r²SCAN run on CrCdO₄ (I4₁/amd) finished: Fröhlich electron–LO-phonon coupling constant α for the conduction band = 7.08, hole Fröhlich coupling constant α = 5.12, large-polaron binding energy Ep (holes) = 240.9 meV, mean longitudinal optical phonon energy ħω_LO = 44 meV, high-frequency dielectric constant ε∞ used in the polaron model = 4.19, zero-frequency permittivity ε(0) used in polaron modelling = 11.1
r2SCAN+rVV10 run on Lu₂CaSe₄ (P2/m) finished: Fröhlich electron–LO-phonon coupling constant α for the conduction band = 1.41, large electron polaron binding energy = 39.1 meV, hole Fröhlich coupling constant α = 1.61, large-polaron binding energy Ep (holes) = 44.6 meV, mean longitudinal optical phonon energy ħω_LO = 27 meV, zero-frequency permittivity ε(0) used in polaron modelling = 13.4
r2SCAN+rVV10 run on MgSr₂P₂ (Ibam) finished: Fröhlich electron–LO-phonon coupling constant α for the conduction band = 1.09, large electron polaron binding energy = 36.7 meV, hole Fröhlich coupling constant α = 1.28, large-polaron binding energy Ep (holes) = 43.4 meV, mean longitudinal optical phonon energy ħω_LO = 33 meV, zero-frequency permittivity ε(0) used in polaron modelling = 15.8
r2SCAN+rVV10 run on Y₂CaSe₄ (P2/m) finished: Fröhlich electron–LO-phonon coupling constant α for the conduction band = 1.43, large electron polaron binding energy = 44.1 meV, hole Fröhlich coupling constant α = 1.86, large-polaron binding energy Ep (holes) = 57.5 meV, mean longitudinal optical phonon energy ħω_LO = 30 meV, zero-frequency permittivity ε(0) used in polaron modelling = 13.4